DFT results

| Formula | Space group | Theory | Remark | Result |
|---|---|---|---|---|
| Ga2Al2As3Sb | Fmm2 | r²SCAN | - | lattice constant a 8.199 Å; lattice constant b 8.202 Å; lattice constant c 11.57 Å; density 4.611 g/cm³; mean distance to the nearest neighbour 2.482 Å |
| Fe3Ni3SbAs2 | P-62m | r²SCAN | not the ground state | volume 14 Å³ per atom |